[r²SCAN+SOC] Sr2OsH6 (Fm-3m), (110) surface, 8.0 Å film: computed minimum direct band gap = 1.714 eV
[HISS] Mo3S2SeTe3 (Cm), sheet, 2 layers: computed minimum direct band gap = 1.213 eV
[HSE] potassium lead phosphide KPbP (P6₃mc), (112̄0) surface, 8.3-Å-thick slab: computed minimum direct band gap = 0.928 eV
[HSE] In₃PSb₂ (010) surface (Cm), 6.7-Å-thick slab: computed minimum direct band gap = 1.056 eV